Relaxed structures from a DFT study of interstitial H near the interface of amorphous Al2O3 on ZnO(11-20)

They can include metastable forms and reference structures, such as a clean host or a free molecule. Learned potentials proposed many of the starting structures, and made any amorphous part.

A periodic cell (Al50HO139Zn64, net moment 1 μB), relaxed in HSE06:
254
Lattice="11.2082 0 0 0 10.4233 0 0 0 24.4161" pbc="T T T"
Zn 7.531 2.712 0.254
O 3.94 7.169 0.493
O 9.677 1.753 0.578
Zn 3.831 5.167 0.607
O 7.557 10.056 0.573
Zn 9.55 10.22 0.588
O 1.863 4.634 0.745
O 7.556 4.628 0.676
O 3.783 2.09 0.829
Zn 1.866 2.635 0.79
O 9.471 7.297 0.821
Zn 1.994 7.923 0.772
Zn 7.63 7.941 0.804
O 1.998 9.824 0.795
Zn 3.741 0.082 0.923
Zn 9.311 5.265 0.93
O 6.726 2.091 2.18
Zn 6.642 5.204 2.242
Zn 4.829 7.812 2.247
Zn 6.727 0.135 2.292
Zn 10.352 2.527 2.262
O 4.732 4.651 2.27
O 6.682 7.206 2.331
O 4.874 9.803 2.32
O 10.384 9.781 2.331
Zn 1.037 10.406 2.349
O 1.044 1.974 2.381
Zn 4.881 2.685 2.388
O 10.405 4.528 2.356
O 1.12 7.187 2.417
Zn 10.476 7.825 2.423
Zn 1.033 5.234 2.468
O 3.91 1.964 3.937
O 9.48 1.961 3.928
Zn 7.617 2.617 3.855
O 7.586 4.591 3.903
Zn 3.874 5.223 3.945
O 3.908 7.201 3.885
Zn 7.62 7.803 3.947
O 7.614 9.79 3.883
Zn 2.029 2.567 3.986
O 2.022 4.549 3.998
Zn 9.461 5.163 3.994
O 9.486 7.148 3.982
Zn 2.045 7.832 4.015
O 2.03 9.805 3.978
Zn 3.908 10.401 3.952
Zn 9.482 10.405 3.959
O 6.718 1.946 5.509
O 4.817 4.556 5.547
Zn 6.692 5.174 5.539
Zn 4.834 7.779 5.533
Zn 6.718 10.387 5.536
O 1.1 1.942 5.608
Zn 4.849 2.573 5.559
Zn 10.432 2.551 5.552
O 10.43 4.531 5.586
Zn 1.088 5.159 5.624
O 1.095 7.142 5.604
O 6.698 7.155 5.566
Zn 10.432 7.768 5.59
O 4.848 9.756 5.551
O 10.432 9.751 5.571
Zn 1.091 10.387 5.599
Zn 7.665 2.528 7.133
O 7.646 4.508 7.138
O 3.92 1.924 7.176
O 9.537 1.903 7.201
Zn 2.048 2.546 7.224
O 2.027 4.527 7.242
Zn 9.515 5.131 7.222
Zn 3.894 5.151 7.178
O 3.889 7.133 7.155
O 9.516 7.115 7.215
Zn 2.021 7.758 7.212
Zn 7.653 7.752 7.168
O 2.038 9.738 7.214
O 7.66 9.729 7.151
Zn 9.529 10.346 7.218
Zn 3.909 10.367 7.158
Zn 6.707 5.104 8.741
Zn 4.847 7.748 8.739
O 6.76 1.888 8.789
Zn 4.893 2.533 8.764
Zn 10.482 2.505 8.808
O 4.829 4.511 8.807
O 10.453 4.485 8.85
O 6.692 7.087 8.788
Zn 10.453 7.727 8.82
O 4.871 9.721 8.763
Zn 6.749 10.333 8.781
Zn 1.12 10.369 8.831
O 1.158 1.925 8.892
Zn 1.112 5.111 8.878
O 1.117 7.103 8.879
O 10.471 9.704 8.859
O 7.646 4.458 10.336
Zn 2.184 7.777 10.333
Zn 3.933 10.385 10.341
O 3.993 1.936 10.411
Zn 7.726 2.478 10.378
Zn 3.914 5.099 10.427
O 9.448 7.028 10.392
O 3.987 7.085 10.411
Zn 7.572 7.693 10.376
O 2.072 9.714 10.435
O 7.718 9.654 10.38
O 9.605 1.83 10.475
Zn 2.121 2.535 10.5
O 2.025 4.54 10.544
Zn 9.525 5.031 10.486
Zn 9.595 10.282 10.514
O 4.944 9.726 11.906
Zn 10.649 2.361 12.044
Zn 6.803 5.055 12.004
Zn 4.853 7.735 12.036
O 6.809 1.788 12.065
Zn 4.907 2.476 12.065
O 10.495 4.349 12.117
O 4.897 4.491 12.1
Zn 9.773 7.813 12.083
Zn 6.849 10.186 12.084
O 1.335 1.793 12.197
O 10.606 9.536 12.247
Zn 1.283 10.258 12.181
Zn 1.13 5.017 12.266
O 6.677 7.041 12.263
O 1.427 7.203 12.317
H 0.675 7.81 12.27
O 8.173 9.131 13.138
O 7.994 4.093 13.151
O 9.094 6.475 13.313
O 2.74 9.423 13.301
O 3.772 1.611 13.42
Al 7.758 2.415 13.448
O 2.476 4.184 13.447
O 9.307 1.502 13.451
O 3.837 6.769 13.473
Al 4.234 10.338 13.487
Al 4.038 5.002 13.604
Al 9.622 4.807 13.676
Al 7.699 7.505 13.671
Al 2.212 2.392 13.827
Al 2.45 7.787 13.762
Al 9.607 9.919 13.976
O 0.216 5.57 14.348
O 0.579 2.876 14.387
O 5.65 9.963 14.392
O 11.103 0.261 14.647
O 6.784 2.01 14.851
Al 10.398 1.95 14.868
O 4.921 4.226 14.893
O 9.96 8.329 14.895
O 9.524 3.701 15.103
Al 11.164 7.07 15.201
O 1.388 8.13 15.161
Al 1.281 4.358 15.311
Al 6.794 0.292 15.419
O 7.458 7.343 15.414
O 8.544 10.368 15.521
O 2.404 0.408 15.766
O 2.526 3.001 15.788
O 2.728 5.572 15.751
Al 0.986 9.878 15.768
Al 6.155 3.234 15.982
Al 3.776 4.175 16.287
O 6.865 4.866 16.291
Al 8.96 7.777 16.305
O 4.937 7.734 16.362
Al 6.242 6.512 16.515
O 10.12 1.815 16.623
O 10.292 6.637 16.667
Al 9.977 3.574 16.808
Al 3.158 1.532 16.901
O 0.363 4.374 16.887
O 4.644 2.719 16.98
Al 3.418 6.76 17.029
O 6.315 0.095 17.084
Al 9.44 0.178 17.107
O 11.082 9.742 17.242
O 7.273 2.748 17.372
O 4.567 5.409 17.486
O 8.698 8.794 17.694
Al 5.006 9.137 17.658
O 1.711 6.837 17.761
O 3.923 0.082 17.873
Al 7.429 4.568 17.944
Al 0.172 5.914 18.014
O 7.184 6.583 18.05
O 9.194 4.435 18.161
Al 7.019 1.269 18.255
O 3.857 7.91 18.446
O 2.15 1.627 18.465
O 8.667 0.735 18.634
O 2.778 4.182 18.871
Al 7.578 8.098 18.892
Al 11.088 9.036 18.89
Al 4.507 4.493 19.044
Al 1.319 3.076 19.13
O 10.672 7.316 19.148
O 6.134 9.117 19.149
Al 2.82 0.159 19.218
O 6.258 4.167 19.247
Al 2.338 7.677 19.182
O 1.617 9.268 19.324
O 10.864 2.399 19.38
O 0.38 4.756 19.418
Al 9.962 3.956 19.76
O 6.281 1.483 19.933
Al 9.682 1.273 20.098
O 10.374 9.96 20.211
O 8.636 2.781 20.305
Al 6.968 3.138 20.538
O 2.173 6.65 20.506
O 8.145 7.745 20.507
Al 5.717 10.267 20.458
Al 2.338 4.824 20.692
Al 9.781 6.965 20.672
O 3.914 10.316 20.661
O 4.194 4.743 20.783
O 1.778 3.064 20.886
O 9.46 5.235 20.909
O 6.873 4.386 21.811
O 11.031 7.63 21.774
O 6.641 9.657 21.83
O 1.382 0.18 22.023
O 10.144 1.194 21.971
Al 10.878 9.953 21.968
Al 5.286 5.086 22.108
O 5.455 6.845 22.137
Al 7.096 7.79 22.114
Al 1.65 1.981 22.211
Al 1.598 7.104 22.159
Al 3.135 10.122 22.343
O 1.838 5.286 22.378
Al 8.649 4.948 22.517
O 2.929 8.286 22.525
O 3.301 1.581 22.715
O 8.483 6.799 22.768
O 8.785 3.303 23.094
Al 10.123 2.284 23.372
Al 4.575 7.93 23.396
O 10.171 9.235 23.435
O 0.676 2.771 23.496
O 4.624 4.168 23.49
Al 10.228 7.375 23.549
O 6.124 1.575 23.612
O 10.303 5.326 23.586
O 4.517 9.814 23.56
Al 6.359 10.167 23.596
Al 4.557 2.395 23.663
Al 0.842 5.101 23.777
O 6.386 8.253 23.79
O 0.872 6.998 23.913

A periodic cell (Al50O139Zn64), relaxed in r2SCAN:
253
Lattice="11.2082 0 0 0 10.4233 0 0 0 24.4161" pbc="T T T"
Zn 7.481 2.77 0.215
O 7.572 4.776 0.498
O 3.924 7.209 0.511
O 7.565 10.12 0.524
O 9.815 1.767 0.594
Zn 3.805 5.208 0.59
Zn 9.576 10.258 0.6
Zn 1.85 2.647 0.729
O 1.85 4.648 0.724
O 3.775 2.121 0.801
Zn 1.974 7.954 0.756
Zn 7.633 8.017 0.782
O 1.985 9.854 0.8
Zn 3.729 0.114 0.908
O 9.467 7.349 0.851
Zn 9.328 5.325 1.023
O 6.765 2.178 2.11
Zn 6.668 5.278 2.149
Zn 6.75 0.201 2.249
O 4.766 4.701 2.232
Zn 4.837 7.867 2.237
Zn 10.389 2.566 2.274
Zn 4.891 2.731 2.343
O 6.698 7.268 2.322
O 4.899 9.864 2.3
Zn 1.043 0.028 2.355
O 1.083 2.018 2.367
O 10.419 4.566 2.409
O 1.131 7.223 2.43
O 10.392 9.822 2.355
Zn 1.059 5.271 2.452
Zn 10.492 7.873 2.451
Zn 7.637 2.686 3.82
O 7.593 4.662 3.843
O 7.62 9.854 3.847
Zn 3.935 0.026 3.942
O 3.956 2.016 3.911
O 9.492 2.018 3.931
Zn 3.922 5.275 3.928
O 3.945 7.255 3.893
Zn 7.633 7.862 3.948
Zn 9.491 0.037 3.973
Zn 2.073 2.62 3.957
O 2.066 4.602 3.979
Zn 9.473 5.222 4.041
O 9.499 7.201 4.009
Zn 2.074 7.879 4.017
O 2.061 9.851 3.968
Zn 6.737 0.023 5.513
O 6.752 2.01 5.473
Zn 4.881 2.632 5.544
O 4.859 4.613 5.534
Zn 6.735 5.232 5.531
O 4.871 9.81 5.543
Zn 1.116 0.01 5.589
O 1.128 1.991 5.563
Zn 10.463 2.606 5.551
O 10.461 4.587 5.611
Zn 1.125 5.218 5.607
O 1.136 7.198 5.613
O 6.739 7.211 5.581
Zn 4.872 7.831 5.554
Zn 10.467 7.821 5.615
O 10.455 9.803 5.564
O 3.958 1.97 7.149
Zn 7.692 2.592 7.115
O 7.676 4.572 7.141
O 7.677 9.775 7.106
O 9.557 1.958 7.181
Zn 2.082 2.593 7.18
O 2.084 4.571 7.197
Zn 3.955 5.201 7.193
O 3.962 7.182 7.186
O 9.551 7.158 7.223
Zn 2.086 7.802 7.237
Zn 7.682 7.793 7.22
O 2.073 9.78 7.179
Zn 3.938 10.409 7.173
Zn 9.544 10.399 7.219
Zn 9.555 5.179 7.277
Zn 6.754 10.372 8.741
O 1.169 1.94 8.796
O 6.791 1.935 8.752
Zn 10.497 2.542 8.818
Zn 4.927 2.573 8.756
O 4.913 4.553 8.799
Zn 1.144 5.158 8.834
Zn 6.796 5.164 8.811
Zn 4.912 7.777 8.819
Zn 10.506 7.761 8.841
O 10.489 9.742 8.813
O 4.881 9.758 8.774
Zn 1.141 10.38 8.815
O 10.486 4.523 8.891
O 1.176 7.138 8.858
O 6.781 7.142 8.864
O 7.705 9.682 10.291
O 9.601 1.827 10.429
O 4.021 1.93 10.369
Zn 7.76 2.525 10.353
Zn 2.152 2.575 10.38
O 7.744 4.497 10.396
O 2.113 4.559 10.424
Zn 3.998 5.146 10.435
O 9.616 7.092 10.439
O 2.075 9.688 10.382
Zn 3.92 10.36 10.391
O 4.024 7.128 10.46
Zn 2.138 7.721 10.47
Zn 7.739 7.706 10.512
Zn 9.58 10.245 10.507
Zn 9.623 5.11 10.616
O 1.321 1.764 11.983
O 6.801 1.862 12.027
Zn 10.625 2.326 12.031
Zn 4.897 2.514 12.033
O 4.92 9.732 11.989
Zn 6.799 10.248 11.951
O 5.025 4.534 12.101
Zn 6.975 5.109 12.127
Zn 4.965 7.719 12.12
O 10.497 9.596 12.144
Zn 1.167 10.211 12.099
O 10.611 4.29 12.196
Zn 1.202 5.08 12.184
O 1.24 7.109 12.229
Zn 10.516 7.596 12.181
O 6.825 7.069 12.271
O 9.288 6.36 13.078
O 7.963 9.299 13.107
O 2.553 4.104 13.169
O 2.606 9.417 13.22
O 8.099 4.101 13.338
O 9.278 1.505 13.419
O 3.735 1.616 13.356
Al 7.748 2.423 13.438
O 3.728 6.797 13.422
Al 2.163 2.41 13.512
Al 3.992 5.038 13.502
Al 4.102 10.321 13.545
Al 8.083 7.575 13.621
Al 2.235 7.758 13.595
Al 9.785 4.801 13.808
Al 9.502 9.906 13.838
O 0.578 2.543 14.276
O 11.026 0.091 14.601
O 9.675 8.29 14.59
O 0.406 5.334 14.663
O 5.368 10.05 14.667
O 6.705 2.104 14.839
Al 10.339 1.737 14.901
O 4.702 4.438 14.963
O 1.372 8.071 15.15
O 9.809 3.59 15.294
O 7.631 7.032 15.274
Al 6.726 0.367 15.404
O 8.47 0.055 15.452
Al 0.721 3.794 15.532
Al 0.934 9.766 15.729
O 2.334 0.352 15.766
Al 5.876 3.369 15.764
O 2.368 3.091 15.869
O 2.695 5.906 15.965
Al 0.895 6.551 15.96
Al 9.141 7.62 16.103
O 6.888 4.692 16.335
Al 6.471 6.423 16.443
O 5.319 7.808 16.393
Al 3.493 4.297 16.514
O 10.348 6.476 16.61
O 10.188 1.544 16.665
Al 3.095 1.531 16.835
O 4.614 2.755 16.894
Al 3.856 6.902 16.858
O 6.382 0.273 17.122
Al 9.716 3.185 17.143
Al 9.358 10.377 17.055
O 11 9.509 17.202
O 0.277 3.915 17.267
O 4.695 5.476 17.491
O 8.578 8.662 17.456
Al 5.112 9.301 17.536
O 7.898 2.792 17.563
O 3.953 0.157 17.844
O 1.219 6.797 17.792
Al 7.507 4.58 18.013
O 7.253 6.448 18.062
Al 10.901 5.852 18.246
O 3.661 8.028 18.15
Al 7.186 1.345 18.289
O 2.053 1.575 18.378
O 9.319 4.641 18.365
O 2.815 4.152 18.464
O 8.702 0.53 18.679
Al 1.219 3.116 18.834
Al 7.575 8.03 18.801
Al 11.026 8.938 18.908
Al 4.509 4.468 18.977
Al 2.22 7.606 18.979
Al 2.764 0.123 19.132
O 6.098 9.057 19.065
O 6.25 4.057 19.213
O 10.768 2.421 19.333
O 10.324 7.302 19.255
O 1.563 9.215 19.275
O 0.402 4.801 19.627
O 6.305 1.461 19.904
Al 9.954 3.937 19.961
Al 9.683 1.212 20.097
O 10.398 9.927 20.244
O 8.613 2.722 20.37
O 2.18 6.699 20.417
Al 5.689 10.243 20.362
O 7.973 7.731 20.494
Al 6.94 3.101 20.579
Al 2.13 4.857 20.594
O 3.884 10.295 20.591
O 1.813 3.046 20.677
O 4.067 4.748 20.668
Al 9.575 6.965 20.869
O 9.392 5.195 21.079
O 6.774 4.372 21.83
O 11.001 7.637 21.794
O 6.571 9.676 21.793
O 1.392 0.219 21.984
O 10.159 1.198 21.974
Al 5.163 5.098 22.021
Al 10.909 9.959 21.98
Al 1.671 2.041 22.071
O 5.387 6.854 22.131
Al 1.577 7.129 22.092
Al 7.017 7.821 22.086
O 1.749 5.307 22.302
Al 3.131 10.147 22.28
O 2.896 8.305 22.518
O 3.304 1.627 22.638
Al 8.554 4.951 22.696
O 8.508 6.893 22.725
O 8.742 3.252 23.128
Al 10.145 2.292 23.364
O 0.696 2.857 23.389
O 4.528 4.214 23.445
Al 4.533 7.956 23.392
O 10.226 9.268 23.478
O 4.486 9.849 23.544
O 6.096 1.623 23.581
Al 4.523 2.438 23.618
Al 10.261 7.416 23.59
Al 6.329 10.211 23.554
Al 0.813 5.085 23.744
O 10.258 5.332 23.663
O 6.358 8.28 23.782
O 0.877 6.993 23.914
